PtAl$_4$Ge (101) surface (space group P4/mmm, tetragonal), 6.9 Å thick film
functional: DFT (LDA)
work function: 4.08 eV

CoNiCu$_3$Al$_5$ (110) surface (space group P4mm, tetragonal), 6.2 Å thick film
functional: DFT-HSE06
remark: doubtful
work function: 4.71 eV

Zr3C2 (space group R-3m), (11-20) surface, 9.9 Å film
functional: DFT-r2SCAN
work function: 2.99 eV

Pt$_2$Al$_3$, (11$\bar{2}$0) thin film, with a thickness of about 8 Å
functional: DFT-HSE06
work function: 4.88 eV

Zr$_2$Ti$_2$N$_3$ (001) surface (space group C2/m, monoclinic), 10.2 Å thick film
functional: r2SCAN+rVV10+SOC
work function: 3.66 eV

Hf5CoZn4 (space group P4/mmm), (110) surface, 4.6 Å film
functional: DFT-r2SCAN
work function: 4.15 eV

Ca$_2$Ag, (10$\bar{1}$0) thin film, thickness ~7 Å, Sr replacing the outermost Ca atoms
functional: DFT-PBEsol
work function: 2.54 eV

ScZr$_4$N$_4$ (001) surface (space group I4/m, tetragonal), 6.8 Å thick film
functional: DFT-HSE06
work function: 2.30 eV

CoCu$_3$Al$_6$ (11$\bar{2}$0) surface (space group P3m1, trigonal), 6.1 Å thick film
functional: HISS
work function: 4.64 eV

Co$_2$GaGe (110) surface (space group Fm$\bar{3}$m, cubic), 8.1 Å thick film
functional: DFT-r2SCAN
remark: doubtful
work function: 4.68 eV

AuAg$_8$, (110) thin film, ~12 Å thick ({100} of the parent cubic lattice), outermost Ag replaced by Cu
functional: DFT-PBEsol
work function: 4.42 eV

LaFeSi2 (space group R-3m), (11-20) surface, 3.9 Å film
functional: DFT-r2SCAN
work function: 3.58 eV

TiTe (001) surface (space group Pnma, orthorhombic), 10.0 Å thick film
functional: DFT (LDA)
work function: 4.16 eV

MnFeGa (110) surface (space group I4mm, tetragonal), 7.3 Å thick film
functional: DFT-r2SCAN
remark: doubtful
work function: 4.06 eV

Pt$_2$Pd$_8$Sn (001) surface (space group C2/m, monoclinic), 11.9 Å thick film
functional: DFT-HSE06
work function: 5.03 eV

CoCrP2 (space group P21/m), (001) surface, 17.3 Å film
functional: DFT (LDA)
work function: 5.43 eV

FePd$_3$Cu (001) surface (space group Cmcm, orthorhombic), 3.9 Å thick film
functional: DFT (LDA)
work function: 5.27 eV

Sc5AuAl4 (space group P4/mmm), (110) surface, 9.5 Å film
functional: DFT-HSE06
work function: 3.60 eV

Hf4AuS8 (space group F-43m), (001) surface, 10.4 Å film
functional: WC
work function: 4.78 eV

Ca$_2$Au$_3$Al$_4$Si$_2$ (110) surface (space group Cmmm, orthorhombic), 8.1 Å thick film
functional: DFT-r2SCAN
work function: 4.10 eV

TaIr$_2$ (101) surface (space group I4$_1$/amd, tetragonal), 7.7 Å thick film
functional: HSE03
work function: 4.54 eV

Ti$_4$Ta$_4$W$_3$ (110) surface (space group C2/m, monoclinic), 4.5 Å thick film
functional: DFT-r2SCAN
work function: 4.34 eV

CaLa$_2$Pd$_2$ (100) surface (space group P4/mbm, tetragonal), 11.9 Å thick film
functional: WC
work function: 1.91 eV

AlB7N4P4 (space group Cm), sheet, 1 layer
functional: OFR2
remark: doubtful: the k-mesh, or the interpolation on it, may be too coarse
work function: 5.00 eV

VMo$_2$CrN$_4$ (11$\bar{2}$0) surface (space group P$\bar{6}$m2, hexagonal), 5.5 Å thick film
functional: mBEEF
work function: 4.12 eV

Rh$_3$Al (100) surface (space group I4/mmm, tetragonal), 3.8 Å thick film
functional: DFT-HSE06
work function: 4.88 eV

Ba2CaFeO6 (space group Fm-3m), (110) surface, 8.7 Å film
functional: DFT-r2SCAN
work function: 4.99 eV

SrPtZn (010) surface (space group Pnma, orthorhombic), 4.4 Å thick film
functional: DFT-PBEsol
work function: 2.67 eV

WC-type HfS (11$\bar{2}$0) surface, 6.7 Å thick film
functional: DFT-HSE06
work function: 3.42 eV

ZrNb$_3$C$_2$N$_2$ (110) surface (space group P4/mmm, tetragonal), 11.1 Å thick film
functional: SG4
work function: 3.20 eV

TiSnTaS$_6$ (space group Cm, monoclinic), isolated sheet, 2 layers thick
functional: DFT (LDA)
work function: 5.87 eV

CoNiCuAl$_3$ (110) surface (space group P4mm, tetragonal), 8.1 Å thick film
functional: DFT (LDA)
remark: doubtful
work function: 4.95 eV